r2SCAN+rVV10 run on LaLiTe₂ [Pmmn] finished: average volume per atom = 30.9 A^3/atom
r2SCAN+rVV10 run on LiRa2AlS4 [P21/m] finished: Bader partial charge averaged over Li sites = 0.89 e, Bader partial charge averaged over Ra sites = 1.53 e, Bader partial charge averaged over Al sites = 2.34 e, Bader partial charge averaged over S sites = -1.57 e
r²SCAN run on ordered Hf₀.₅Ti₀.₅Ga [P4/mmm] finished: E_f = -0.48 eV atom⁻¹
r²SCAN run on MoTiN [P4/nmm] finished: elastic modulus c11 = 455 GPa, elastic modulus c12 = 103 GPa, elastic modulus c13 = 188 GPa, elastic modulus c33 = 491 GPa, elastic modulus c44 = 112 GPa, elastic modulus c66 = 159 GPa